At the r²SCAN-D4/SMD//B3LYP-D4 level, Hf–O bond cleavage by H<sub>3</sub>PO<sub>4</sub> in the hafnium silicate cluster model Hf(OSiH<sub>3</sub>)<sub>2</sub>(OH)-OSiH<sub>3</sub> in aqueous solution (3 further explicit waters, etchant at 1 mol/L, an alternative to the lowest path found, a path on which the metal first binds the new group) (remark: this method missed its lab check; rough, as a constrained structure stands in for a saddle; the metal has fewer neighbors than in many solids, so may react far more easily than its film; the metal may hold too few waters; ωB97M-V's barriers on metals are below measured ones; forms with a further bridge, which can be much lower, were left out) shows a Gibbs free energy barrier at 25 °C (largest rise from the reactants or any preceding minimum) of 56.1 kJ/mol. At the PBE0-D3(BJ)/SMD//B3LYP-D4 level, the reaction of the HF<sub>2</sub>⁻ anion with SiF<sub>3</sub>–Ge(SiH<sub>3</sub>)<sub>3</sub> (model compound for SiGe) that cleaves the Si–Ge linkage in water (3 further explicit waters, etchant at 1 mol/L, associative path) (remark: this method missed its lab check; the vibrations don't confirm a saddle; ωB97M-V's barriers for Ge and SiGe are far above those from measured etch rates) shows a Gibbs free energy barrier at 25 °C (largest rise from the reactants or any preceding minimum) of 29.9 kJ/mol and a log10 of the reaction rate per bond in 1/s from the Eyring equation at 25 °C with 1 M etchant of 7.6. According to LC-ωPBE-D3(BJ)/SMD//B3LYP-D4, the aqueous oxidation of the Si-H bond of Si(OSiH3)(SiH3)2-H (a cluster model of silicon's native oxide) by peracetic acid with HF (3 further explicit waters, etchant at 1 mol/L, its parts already together, multistep oxidation) (remark: this method missed its lab check) has a Gibbs free energy barrier at 25 °C (largest rise from the reactants or any preceding minimum) of 119.6 kJ/mol and a log10 k (Eyring, per bond, k in s⁻¹, 25 °C, 1 M preassociated etchant) of -8.2. At the ωB97M-V/SMD//B3LYP-D4 level, water-induced Si–H scission in the Si model cluster SiH(SiH<sub>3</sub>)(OH)-H under aqueous conditions (3 further explicit waters, in pure water, associative path) (remark: this method missed its lab check) shows a Gibbs free energy barrier at 25 °C (largest rise from the reactants or any preceding minimum) of 105.5 kJ/mol and a log10 of the reaction rate per bond in 1/s from the Eyring equation for pure water at 25 °C of -5.7. At the PBE0-D3(BJ)/SMD//B3LYP-D4 level, water attack on cluster-modeled SiGe (GeH<sub>2</sub>F-SiH<sub>3</sub>) with Ge-Si bond rupture in aqueous solution (3 further explicit waters, in pure water, an alternative to the lowest path found, associative path) (remark: this method missed its lab check; rough, as a constrained structure stands in for a saddle; ωB97M-V's barriers for Ge and SiGe are far above those from measured etch rates) shows a Gibbs free energy barrier at 25 °C (largest rise from the reactants or any preceding minimum) of 159.4 kJ/mol. According to LC-ωPBE-D3(BJ)/SMD//B3LYP-D4, aqueous-phase scission of the silicon–germanium bond in Si(OH)F<sub>2</sub>-GeH<sub>3</sub> (a molecular model for SiGe) by the F⁻ ion (3 further explicit waters, etchant at 1 mol/L, associative path) (remark: this method missed its lab check; ωB97M-V's barriers for Ge and SiGe are far above those from measured etch rates) has a Gibbs free energy barrier at 25 °C (largest rise from the reactants or any preceding minimum) of 75.2 kJ/mol and a log10 of the reaction rate per bond in 1/s from the Eyring equation at 25 °C with 1 M etchant of -0.4. At the LC-ωPBE-D3(BJ)/SMD//B3LYP-D4 level, the aqueous cleavage of the Si-O bond of Si(OH)F2-OSiH3 (a cluster model of SiO2) by OH⁻ (6 further explicit waters, etchant at 1 mol/L, associative path) (remark: this method missed its lab check) shows a Gibbs free energy barrier at 25 °C (largest rise from the reactants or any preceding minimum) of 64.8 kJ/mol and a log10 of the reaction rate per bond in 1/s from the Eyring equation at 25 °C with 1 M etchant of 1.4. At the PBE0-D3(BJ)/SMD//B3LYP-D4 level, the silicon nitride wet-etch step in which water, aided by NH<sub>3</sub>, cleaves the Si-N bond of the model cluster Si(NHSiH<sub>3</sub>)<sub>2</sub>(NH<sub>2</sub>)-NH<sub>2</sub> in aqueous solution (3 further explicit waters, etchant at 1 mol/L, associative path) (remark: this method missed its lab check; ωB97M-V's Si-N barriers are far below those from measured etch rates) shows a Gibbs free energy barrier at 25 °C (largest rise from the reactants or any preceding minimum) of 61.6 kJ/mol and a log10 of the reaction rate per bond in 1/s from the Eyring equation at 25 °C with 1 M etchant of 2.0. According to LC-ωPBE-D3(BJ)/SMD//B3LYP-D4, F⁻-mediated scission of the Si-Si σ bond in SiH<sub>3</sub>-SiH<sub>3</sub> in water (cluster model of silicon) (6 further explicit waters, etchant at 1 mol/L, an alternative to the lowest path found, direct path with no adduct) (remark: this method missed its lab check; rough, as a constrained structure stands in for a saddle) has a Gibbs free energy barrier at 25 °C (largest rise from the reactants or any preceding minimum) of 116.0 kJ/mol. At the LC-ωPBE-D3(BJ)/SMD//B3LYP-D4 level, water attack on cluster-modeled SiGe (Ge(SiH<sub>3</sub>)(OH)<sub>2</sub>-SiH<sub>3</sub>) with Ge-Si bond rupture in aqueous solution (2 further explicit waters, in pure water, a second alternative to the lowest path found, direct path with no adduct) (remark: this method missed its lab check; ωB97M-V's barriers for Ge and SiGe are far above those from measured etch rates) shows a Gibbs free energy barrier at 25 °C (largest rise from the reactants or any preceding minimum) of 177.3 kJ/mol. According to ωB97M-V/C-PCM//B3LYP-D4, the wet-chemical oxidation of SiGe by aqueous peracetic acid as modeled at the Si-H bond of the Si(GeH<sub>3</sub>)<sub>3</sub>-H cluster (3 further explicit waters, etchant at 1 mol/L, an alternative to the lowest path found, multistep oxidation) (remark: this method missed its lab check) has a Gibbs free energy barrier at 25 °C (largest rise from the reactants or any preceding minimum) of 148.9 kJ/mol. At the DLPNO-CCSD(T)/CBS//B3LYP-D4 plus ωB97M-V/SMD solvation level, acid attack by aqueous H<sub>3</sub>O⁺ on the silicon nitride model cluster SiF<sub>3</sub>-N(SiH<sub>3</sub>)<sub>2</sub> with hydrolysis of its Si–N bond (1 further explicit water, etchant at 1 mol/L, associative path) (remark: this method missed its lab check; with so few waters the barrier may be far off; ωB97M-V's Si-N barriers are far below those from measured etch rates) shows a Gibbs free energy barrier at 25 °C (largest rise from the reactants or any preceding minimum) of 93.4 kJ/mol and a log10 of the reaction rate per bond in 1/s from the Eyring equation at 25 °C with 1 M etchant of -3.6. At the ωB97M-V/SMD//B3LYP-D4 level, the aqueous cleavage of the Zr-O bond of Zr(OH)3-OZr(OH)3 (a cluster model of ZrO2) by acetic acid (3 further explicit waters, etchant at 1 mol/L, an alternative to the lowest path found, a path on which the metal first binds the new group) (remark: this method missed its lab check; the metal has fewer neighbors than in many solids, so may react far more easily than its film; the metal may hold too few waters; ωB97M-V's barriers on metals are below measured ones; forms with a further bridge, which can be much lower, were left out) shows a Gibbs free energy barrier at 25 °C (largest rise from the reactants or any preceding minimum) of 50.8 kJ/mol. At the ωB97M-V/C-PCM//B3LYP-D4 level, the reaction of the SiGe model cluster SiH(GeH<sub>3</sub>)<sub>2</sub>-GeH<sub>3</sub> with OH⁻ and N(CH<sub>3</sub>)<sub>4</sub>⁺ in water that breaks the Si–Ge bond (3 further explicit waters, etchant at 1 mol/L, its parts already together, associative path) (remark: this method missed its lab check; ωB97M-V's barriers for Ge and SiGe are far above those from measured etch rates) shows a Gibbs free energy barrier at 25 °C (largest rise from the reactants or any preceding minimum) of 42.8 kJ/mol and a log10 k (Eyring, per bond, k in s⁻¹, 25 °C, 1 M preassociated etchant) of 5.3. At the ωB97M-V/C-PCM//B3LYP-D4 level, aqueous-phase scission of the silicon–germanium bond in SiH<sub>2</sub>(GeH<sub>3</sub>)-GeH<sub>3</sub> (a molecular model for SiGe) by the F⁻ ion (6 further explicit waters, etchant at 1 mol/L, associative path) (remark: this method missed its lab check; ωB97M-V's barriers for Ge and SiGe are far above those from measured etch rates) shows a Gibbs free energy barrier at 25 °C (largest rise from the reactants or any preceding minimum) of 67.0 kJ/mol and a log10 of the reaction rate per bond in 1/s from the Eyring equation at 25 °C with 1 M etchant of 1.0. At the ωB97M-V/SMD//B3LYP-D4 level, breaking of the Si–H bond in SiF<sub>3</sub>-H by HF plus H<sub>3</sub>O⁺ in water (3 further explicit waters, etchant at 1 mol/L, its parts already together, an alternative to the lowest path found, associative path) (remark: this method missed its lab check) shows a Gibbs free energy barrier at 25 °C (largest rise from the reactants or any preceding minimum) of 73.3 kJ/mol. According to ωB97M-V/C-PCM//B3LYP-D4, aqueous-phase Si–C scission by NH<sub>2</sub>O⁻ in the SiF<sub>3</sub>-CH<sub>2</sub>SiH<sub>3</sub> cluster model of SiC or SiCO (3 further explicit waters, etchant at 1 mol/L, associative path) (remark: this method missed its lab check) has a Gibbs energy of activation at 25 °C taken as the largest increase from the reactants or any preceding minimum on or off the reaction path of 140.4 kJ/mol and a log10 of the reaction rate per bond in 1/s from the Eyring equation at 25 °C with 1 M etchant of -11.8. According to PBE0-D3(BJ)/SMD//B3LYP-D4, the aqueous cleavage of the Si-H bond of Si(OH)-H on an edge of a ten-atom cage cut from silicon and capped with H, as on a (100) face (a cluster model of silicon) by OH⁻ with N(CH3)4⁺ (3 further explicit waters, etchant at 1 mol/L, its parts already together, associative path) (remark: this method missed its lab check) has a Gibbs free energy barrier at 25 °C (largest rise from the reactants or any preceding minimum) of 56.6 kJ/mol and a log10 k (Eyring, per bond, k in s⁻¹, 25 °C, 1 M preassociated etchant) of 2.9. At the ωB97M-V/C-PCM//B3LYP-D4 level, the breaking of the Si-N bond of the SiN_x model cluster Si(NHSiH<sub>3</sub>)(NH<sub>2</sub>)<sub>2</sub>-NHSiH<sub>3</sub> by the H<sub>3</sub>PO<sub>4</sub>/H<sub>3</sub>O⁺ pair in water (3 further explicit waters, etchant at 1 mol/L, its parts already together, associative path) (remark: this method missed its lab check; probably overstates the barrier, as another protonated group would leave first; ωB97M-V's Si-N barriers are far below those from measured etch rates) shows a Gibbs free energy barrier at 25 °C (largest rise from the reactants or any preceding minimum) of 47.2 kJ/mol and a log10 k (Eyring, per bond, k in s⁻¹, 25 °C, 1 M preassociated etchant) of 4.5. According to LC-ωPBE-D3(BJ)/SMD//B3LYP-D4, the aqueous cleavage of the Si-O bond of Si-OH at a corner of the cage Si4O6, whose other corners bear H (a cluster model of SiO2) by water (helped by H3PO4) (3 further explicit waters, etchant at 1 mol/L, associative path) (remark: this method missed its lab check; a structure keeps a stray imaginary mode) has a Gibbs free energy barrier at 25 °C (largest rise from the reactants or any preceding minimum) of 52.0 kJ/mol and a log10 of the reaction rate per bond in 1/s from the Eyring equation at 25 °C with 1 M etchant of 3.7. According to PBE0-D3(BJ)/SMD//B3LYP-D4, HF attack on a Cd(OH)(H<sub>2</sub>O)<sub>2</sub>-SH cluster representing CdS with Cd–S bond rupture in aqueous medium (3 further explicit waters, etchant at 1 mol/L, a path on which the metal first binds the new group) (remark: this method missed its lab check; the metal has fewer neighbors than in many solids, so may react far more easily than its film; the metal may hold too few waters; ωB97M-V's barriers on metals are below measured ones) has a Gibbs free energy barrier at 25 °C (largest rise from the reactants or any preceding minimum) of 68.4 kJ/mol and a log10 of the reaction rate per bond in 1/s from the Eyring equation at 25 °C with 1 M etchant of 0.8. At the PBE0-D3(BJ)/SMD//B3LYP-D4 level, the oxidation of the Si–C bond in low-k OSG (modeled as a Si(OSiH<sub>3</sub>)<sub>2</sub>(OH)-CH<sub>3</sub> cluster) by H<sub>2</sub>O<sub>2</sub> in water (3 further explicit waters, etchant at 1 mol/L, multistep oxidation) (remark: this method missed its lab check) shows a Gibbs free energy barrier at 25 °C (largest rise from the reactants or any preceding minimum) of 162.3 kJ/mol and a log10 of the reaction rate per bond in 1/s from the Eyring equation at 25 °C with 1 M etchant of -15.6. According to ωB97M-V/C-PCM//B3LYP-D4, cleavage of Ti-O in Ti(OH)<sub>3</sub>-OTi(OH)<sub>3</sub> by HOOC-COOH in water, Ti(OH)<sub>3</sub>-OTi(OH)<sub>3</sub> being a cluster model of TiO<sub>2</sub> (3 further explicit waters, etchant at 1 mol/L, a path on which the metal first binds the new group) (remark: this method missed its lab check; the metal has fewer neighbors than in many solids, so may react far more easily than its film; the metal may hold too few waters; ωB97M-V's barriers on metals are below measured ones; forms with a further bridge, which can be much lower, were left out) has a Gibbs free energy barrier at 25 °C (largest rise from the reactants or any preceding minimum) of 56.9 kJ/mol and a log10 of the reaction rate per bond in 1/s from the Eyring equation at 25 °C with 1 M etchant of 2.8. At the r²SCAN-D4/SMD//B3LYP-D4 level, Si-O bond cleavage of Si(OH)<sub>3</sub>-OB(OH)<sub>2</sub> (borosilicate glass cluster) by two HF in aqueous solution (3 further explicit waters, etchant at 1 mol/L, its parts already together, associative path) (remark: this method missed its lab check) shows a Gibbs free energy barrier at 25 °C (largest rise from the reactants or any preceding minimum) of 46.6 kJ/mol and a log10 k (Eyring, per bond, k in s⁻¹, 25 °C, 1 M preassociated etchant) of 4.6. According to PBE0-D3(BJ)/SMD//B3LYP-D4, the H<sub>2</sub>SO<sub>5</sub>-driven aqueous oxidation of the Si-C bond of the cluster SiF<sub>3</sub>-CH<sub>2</sub>SiH<sub>3</sub>, modelling SiC or SiCO (3 further explicit waters, etchant at 1 mol/L, its parts already together, multistep oxidation) (remark: this method missed its lab check; B3LYP-D4 and ωB97M-V disagree, so the saddle may be misplaced) has a Gibbs free energy barrier at 25 °C (largest rise from the reactants or any preceding minimum) of 125.6 kJ/mol and a log10 k (Eyring, per bond, k in s⁻¹, 25 °C, 1 M preassociated etchant) of -9.2. At the ωB97M-V/C-PCM//B3LYP-D4 level, the oxidative attack of aqueous H<sub>2</sub>O<sub>2</sub>, together with HF, on the Si–Ge bond of the SiGe model cluster SiH(GeH<sub>3</sub>)<sub>2</sub>-GeH<sub>3</sub> (3 further explicit waters, etchant at 1 mol/L, its parts already together, an alternative to the lowest path found, one-step oxidation) (remark: this method missed its lab check; ωB97M-V's barriers for Ge and SiGe are far above those from measured etch rates) shows a Gibbs free energy barrier at 25 °C (largest rise from the reactants or any preceding minimum) of 155.5 kJ/mol. At the r²SCAN-D4/SMD//B3LYP-D4 level, bond-breaking attack by aqueous H<sub>2</sub>O<sub>2</sub>, whose O–O bond stays intact, on the Ge–O bond of the Ge-silicate model cluster GeF<sub>3</sub>–OSi(OH)<sub>3</sub> (3 further explicit waters, etchant at 1 mol/L, associative path) (remark: this method missed its lab check; counts from a minimum that may not be reached) shows a Gibbs energy of activation at 25 °C taken as the largest increase from the reactants or any preceding minimum on or off the reaction path of 40.9 kJ/mol and a log10 of the reaction rate per bond in 1/s from the Eyring equation at 25 °C with 1 M etchant of 5.6. At the LC-ωPBE-D3(BJ)/SMD//B3LYP-D4 level, F⁻-assisted Si–Ge bond oxidation by H<sub>2</sub>O<sub>2</sub> in water for the SiH<sub>2</sub>(OH)-GeH<sub>3</sub> cluster model of SiGe (3 further explicit waters, etchant at 1 mol/L, its parts already together, an alternative to the lowest path found, multistep oxidation) (remark: this method missed its lab check; ωB97M-V's barriers for Ge and SiGe are far above those from measured etch rates) shows a Gibbs free energy barrier at 25 °C (largest rise from the reactants or any preceding minimum) of 109.5 kJ/mol. At the PBE0-D3(BJ)/SMD//B3LYP-D4 level, the aqueous cleavage of the Si-N bond of Si(OSiH3)(NH2)2-NHSiH3 (a cluster model of silicon oxynitride) by two HF (3 further explicit waters, etchant at 1 mol/L, its parts already together, an alternative to the lowest path found, associative path) (remark: this method missed its lab check; ωB97M-V's Si-N barriers are far below those from measured etch rates) shows a Gibbs free energy barrier at 25 °C (largest rise from the reactants or any preceding minimum) of 53.8 kJ/mol. According to ωB97M-V/SMD//B3LYP-D4, the aqueous cleavage of the Si-Si bond of SiH2-SiH2 in the ring SiH2(SiH2)4 (a cluster model of amorphous silicon) by water (3 further explicit waters, in pure water, direct path with no adduct) (remark: this method missed its lab check) has a Gibbs free energy barrier at 25 °C (largest rise from the reactants or any preceding minimum) of 116.2 kJ/mol and a log10 of the reaction rate per bond in 1/s from the Eyring equation for pure water at 25 °C of -7.6. According to LC-ωPBE-D3(BJ)/SMD//B3LYP-D4, HCl attack on a Zr(OH)F<sub>2</sub>-OZr(OH)<sub>3</sub> cluster representing ZrO<sub>2</sub> with Zr–O bond rupture in aqueous medium (3 further explicit waters, etchant at 1 mol/L, its parts already together, a path on which the metal first binds the new group) (remark: this method missed its lab check; the metal has fewer neighbors than in many solids, so may react far more easily than its film; the metal may hold too few waters; ωB97M-V's barriers on metals are below measured ones; forms with a further bridge, which can be much lower, were left out) has a Gibbs free energy barrier at 25 °C (largest rise from the reactants or any preceding minimum) of 54.0 kJ/mol and a log10 k (Eyring, per bond, k in s⁻¹, 25 °C, 1 M preassociated etchant) of 3.3. According to LC-ωPBE-D3(BJ)/SMD//B3LYP-D4, the aqueous cleavage of the Ge-O bond of Ge(GeH3)2(OH)-OGeH3 (a cluster model of germanium's native oxide) by F⁻ (3 further explicit waters, etchant at 1 mol/L, associative path) (remark: this method missed its lab check) has a Gibbs free energy barrier at 25 °C (largest rise from the reactants or any preceding minimum) of 83.3 kJ/mol and a log10 of the reaction rate per bond in 1/s from the Eyring equation at 25 °C with 1 M etchant of -1.8.